CdPb6STe6 (R3m, No. 160), under biaxial strain of +1% in the (0001) plane
functional: GFN1-xTB (tight binding)
total energy per atom referenced to zero strain: 1.290 meV/atom
mean in-plane stress σ_∥ (positive = tensile): 0.711 GPa

CuAg (P4/mmm, No. 123), uniaxial strain ∥ [110]: -2.25%, transverse dimensions constant
functional: PET-OMat-S (machine-learned potential)
total energy per atom referenced to zero strain: 3.490 meV/atom
uniaxial stress σ (positive in tension): -3.413 GPa

AgFe8 (I4/mmm, No. 139), under biaxial strain of -2.4% in the (001) plane
functional: EAM (force field)
total energy per atom referenced to zero strain: 8.413 meV/atom
mean in-plane stress σ_∥ (positive = tensile): -4.420 GPa

Ni3CoSi8 (Cmmm, No. 65), under biaxial strain of +2.25% in the (010) plane
functional: DFT-r2SCAN
remark: doubtful
total energy per atom referenced to zero strain: 8.154 meV/atom

Sn3HfS7Se (R3m, No. 160), under biaxial strain of -1.6% in the (0001) plane
functional: MACE-MPA-0 (machine-learned potential)
total energy per atom referenced to zero strain: 3.559 meV/atom
mean in-plane stress σ_∥ (positive = tensile): -1.496 GPa

C20H16Br2 (P-1, No. 2), under biaxial strain of +0.75% in the (001) plane
functional: rVV10
total energy per atom referenced to zero strain: 0.074 meV/atom
mean in-plane stress σ_∥ (positive = tensile): 0.136 GPa
hole eff. mass (directional harmonic avg.): 3.894 m_e

Tl4Ag4S6TeSe (P1, No. 1), uniaxial [001] strain of +2.4%
functional: DFT-r2SCAN
total energy per atom referenced to zero strain: 1.775 meV/atom
uniaxial stress σ (positive in tension): 0.883 GPa

MgLi2SiS4 (I-4, No. 82), under biaxial strain of -2% in the (001) plane
functional: DFT-PBEsol
total energy per atom referenced to zero strain: 2.039 meV/atom
mean in-plane stress σ_∥ (positive = tensile): -0.801 GPa

Cd2Zn4STe2Se3 (Cm), -3% biaxial strain in the (001) plane, other dimensions held
functional: Stillinger-Weber (force field)
total energy per atom referenced to zero strain: 25.20 meV/atom
mean in-plane stress σ_∥ (positive = tensile): -5.600 GPa

Si2CN4 (Aea2), -0.5% uniaxial strain along [010]
functional: r²SCAN+rVV10
total energy per atom referenced to zero strain: 0.404 meV/atom
uniaxial stress σ (positive in tension): -1.972 GPa

HfCdF6 (P4/mmm, No. 123), -2.25% biaxial (001) strain at constant perpendicular cell length
functional: DFT-PBEsol
total energy per atom referenced to zero strain: 16.90 meV/atom
mean in-plane stress σ_∥ (positive = tensile): -6.221 GPa

CaNb2S6 (C2/m), -1% uniaxial strain along [100]
functional: DFT-PBEsol
total energy per atom referenced to zero strain: 0.329 meV/atom
uniaxial stress σ (positive in tension): -0.396 GPa

CoFe3Si4 (R3, No. 146), under biaxial strain of +3.6% in the (0001) plane
functional: DFT-r2SCAN
remark: doubtful
total energy per atom referenced to zero strain: 35.65 meV/atom
mean in-plane stress σ_∥ (positive = tensile): 13.61 GPa

NbTaN2 (Imm2, No. 44), under biaxial strain of +0.8% in the (001) plane
functional: PET-MAD-S 1.6 (machine-learned potential)
total energy per atom referenced to zero strain: 2.710 meV/atom
mean in-plane stress σ_∥ (positive = tensile): 4.952 GPa

Ta2O5 (tantala) (Pbam, No. 55), uniaxial [100] strain of -1%
functional: PET-OMAD-S+D3(BJ) (machine-learned potential)
total energy per atom referenced to zero strain: 0.083 meV/atom
uniaxial stress σ (positive in tension): -0.177 GPa

TiNi4Al5 (P4/mmm), -2% biaxial strain in the (001) plane
functional: SevenNet-0 (machine-learned potential)
total energy per atom referenced to zero strain: 3.196 meV/atom
mean in-plane stress σ_∥ (positive = tensile): -2.026 GPa

CuAgCs2Br6 (I4/mmm, No. 139), under biaxial strain of +3% in the (001) plane
functional: vdW-DF-cx
total energy per atom referenced to zero strain: 10.21 meV/atom
mean in-plane stress σ_∥ (positive = tensile): 1.666 GPa

Ni2AgCu2Al5 (C2/m), -2.4% biaxial strain in the (010) plane
functional: EAM (force field)
remark: doubtful: it relaxed to a cell whose proportions differ from the given one's by over 8%
total energy per atom referenced to zero strain: 6.327 meV/atom
mean in-plane stress σ_∥ (positive = tensile): -2.837 GPa

SnGe2C3Si2 (P1, No. 1), under biaxial strain of -1.2% in the (001) plane
functional: PET-OMat-S (machine-learned potential)
total energy per atom referenced to zero strain: 3.174 meV/atom
mean in-plane stress σ_∥ (positive = tensile): -2.987 GPa

α-VSr2O4, under biaxial strain of -0.75% in the (001) plane
functional: CHGNet 0.3.0 (machine-learned potential)
total energy per atom referenced to zero strain: 0.712 meV/atom
mean in-plane stress σ_∥ (positive = tensile): -1.062 GPa

Ga4Te2SeS (Pm, No. 6), uniaxial [010] strain of +2%
functional: rev-vdW-DF2
total energy per atom referenced to zero strain: 2.114 meV/atom
uniaxial stress σ (positive in tension): 1.154 GPa

Fe4ZnGa3 (R-3m), -2.4% uniaxial strain along [1-100], other dimensions held
functional: DFT-r2SCAN
remark: doubtful
total energy per atom referenced to zero strain: 5.225 meV/atom
uniaxial stress σ (positive in tension): -5.333 GPa

SnPtS4 (P3m1), -2% biaxial strain in the (0001) plane
functional: PET-OMAD-S+D3(BJ) (machine-learned potential)
remark: doubtful: it relaxed to a cell whose proportions differ from the given one's by over 8%
total energy per atom referenced to zero strain: 8.841 meV/atom
mean in-plane stress σ_∥ (positive = tensile): -3.817 GPa

Co2CuAl3 (P4/mmm), +1.5% biaxial strain in the (100) plane, other dimensions held
functional: PET-OMat-S (machine-learned potential)
total energy per atom referenced to zero strain: 5.385 meV/atom
mean in-plane stress σ_∥ (positive = tensile): 4.548 GPa

CdS (cadmium sulphide) (R3m, No. 160), uniaxial [1-100] strain of -3%
functional: Stillinger-Weber (force field)
total energy per atom referenced to zero strain: 7.567 meV/atom
uniaxial stress σ (positive in tension): -3.237 GPa

hexagonal zirconium ruthenium phosphide, under biaxial strain of -0.5% in the (11-20) plane
functional: DFT-r2SCAN
total energy per atom referenced to zero strain: 0.893 meV/atom
mean in-plane stress σ_∥ (positive = tensile): -1.886 GPa

orthorhombic bismuth(III) sulfide, +3% biaxial (100) strain at constant perpendicular cell length
functional: PET-OMAD-S+D3(BJ) (machine-learned potential)
total energy per atom referenced to zero strain: 14.79 meV/atom
mean in-plane stress σ_∥ (positive = tensile): 3.206 GPa

Al3NiRu2 (P4/mmm, No. 123), uniaxial strain ∥ [001]: +1.6%, transverse dimensions constant
functional: MACE-MPA-0 (machine-learned potential)
total energy per atom referenced to zero strain: 3.288 meV/atom
uniaxial stress σ (positive in tension): 4.848 GPa

Fe4RuTi5 (P4/mmm, No. 123), uniaxial [110] strain of +2.4%
functional: SevenNet-0 (machine-learned potential)
total energy per atom referenced to zero strain: 1.686 meV/atom
uniaxial stress σ (positive in tension): 1.623 GPa

BaZrF6 (barium hexafluorozirconate) (Fm-3m, No. 225), under biaxial strain of -1.5% in the (110) plane
functional: PET-OMAD-S (machine-learned potential)
total energy per atom referenced to zero strain: 2.275 meV/atom
mean in-plane stress σ_∥ (positive = tensile): -1.037 GPa

Cd2Cu2Cs2Se3S (Cm, No. 8), uniaxial [100] strain of +1.5%
functional: SevenNet-l3i5 (machine-learned potential)
total energy per atom referenced to zero strain: 0.418 meV/atom
uniaxial stress σ (positive in tension): 0.289 GPa

stannite SnCdCu2Te4, uniaxial [100] strain of +1.5%
functional: DFT-PBEsol
total energy per atom referenced to zero strain: 0.686 meV/atom
uniaxial stress σ (positive in tension): 0.525 GPa